DFT results

transition-state theory on rev-vdW-DF2//r²SCAN+rVV10 (no better than guessing on published processes) predicts that the initial uptake of (cyclopentadienyl)indium with no inhibitor on uncovered TiN(100) compared with amorphous SiO2 having an OH density of 4.1 nm⁻² (at 10 Pa precursor) (remark: this method missed its lab check on sticking probabilities; first steps on ideal surfaces, not a film's selectivity; one patch of a glass that a learned potential made; the limits are for a further step that takes 1 s or no time; the reference surface relaxed to a lower form; the slab has a lower form; this approach missed its lab check on selectivity; uptake on TiN(100) may be too low) has a lower limit of the base-10 logarithm of the rate of uptake on TiN(100) relative to that on SiO2 at 150 °C of -2.3, a lower limit of the base-10 logarithm of the rate of uptake on TiN(100) relative to that on SiO2 at 250 °C of -4.4, a lower limit of the base-10 logarithm of the rate of uptake on TiN(100) relative to that on SiO2 at 350 °C of -5.8, an upper-bound log10 uptake-rate ratio TiN(100)/SiO2 at 150 °C of 1.1, an upper-bound log10 uptake-rate ratio TiN(100)/SiO2 at 250 °C of 0.8 and an upper-bound log10 uptake-rate ratio TiN(100)/SiO2 at 350 °C of 0.5.